Computed values

r2SCAN predicts that the lanthanum zinc silicide La$_2$ZnSi$_3$ in Fmmm has a mean Bader effective charge Q$_B$ of La of 1.38 e, a mean Bader effective charge Q$_B$ of Zn of -0.41 e and a mean Bader effective charge Q$_B$ of Si of -0.79 e.

r2SCAN gives intermetallic Mg$_4$NiZn$_3$ in P4/mmm an absorption cross section per particle volume (C$_{abs}$/V) for a small sphere immersed in water, 400 to 700 nm of 9.9 μm²/μm³ and an absorption cross section per particle volume (C$_{abs}$/V) for a small sphere immersed in water, 700 to 1350 nm of 1.9 μm²/μm³.

r2SCAN+U+rVV10 predicts that the cesium nickel scandium bromide CsNiScBr$_6$ in P312 has an E$_{form}$ of -1.52 eV per atom.

r2SCAN+U predicts that SrCr2SnO6 in R3 has a calculated E$_g$ of 2.35 eV.

r2SCAN predicts that intermetallic MgCu$_2$Zn in P4/mmm has a ρλ product along the least favorable axis of 8.80 ×10⁻¹⁶ Ω m².

r2SCAN + SOC predicts that C5H2Cl2N4 in P212121 has a spin splitting ΔE$_{VB}$ of 0.00 meV and a SOC-induced conduction-band spin splitting of 0.00 meV.

HSE06 gives LaPdCuSb2 in P4/nmm a calculated band-gap energy (incl. SOC) of 0.00 eV.

r2SCAN predicts that intermetallic Ba$_2$AgZn$_3$ in Cm has a mean Bader basin volume V$_{Bader}$ of Ba of 28.4 Å³, a mean Bader basin volume V$_{Bader}$ of Ag of 28.4 Å³ and a mean Bader basin volume V$_{Bader}$ of Zn of 24.4 Å³.

r2SCAN + SOC predicts that the barium strontium hafnium oxide Ba$_4$SrHf$_5$O$_{15}$ in R$\bar{3}$m has a spin splitting ΔE$_{VB}$ of 0.00 meV, a valence-band spin-splitting coefficient α of 0.00 eV Å, a spin-orbit split-off energy of the conduction band of 0.27 eV, a SOC-induced conduction-band spin splitting of 0.00 meV and a spin-splitting coefficient α for conduction electrons of 0.00 eV Å.

r2SCAN+rVV10 predicts that RbC4O3SF9 in P21/c has a CBM effective mass of 5.20 m_0.

r2SCAN predicts that intermetallic Hf$_3$Pd$_4$Al in P4/mmm has a magnetic moment per atom of 0.00 μ_B/atom.

r2SCAN+rVV10 gives intermetallic Ba$_7$SrAu$_3$ in P3m1 a cell volume per atom of 50.7 Å3/atom.